{"formula": "NiCu4Zn5", "sg": "P4/mmm", "xc": "r²SCAN", "energy of formation [eV per atom]": -0.13}
{"formula": "Ca6AsP2Br3", "sg": "C2/m", "xc": "r2SCAN+rVV10 shifted to the HSE06 gap", "computed onset above band gap [eV]": 0.29, "onset of direct absorption at 10 per μm [eV]": 2.82, "direct absorption at 589 nm [per μm]": 0.00, "efficiency of an ideal solar cell 0.5 μm thick by direct absorption [%]": 10.1}
{"formula": "BiNi2InO6", "sg": "R3", "xc": "r2SCAN+U", "computed least direct gap [eV]": 0.83, "computed band gap with spin-orbit coupling [eV]": 0.70}
{"formula": "SrHf4(PO4)6", "sg": "R-3", "xc": "r²SCAN", "electron mass (in the ab plane) [m_e]": 9.4, "electron mass (along c) [m_e]": 9.8}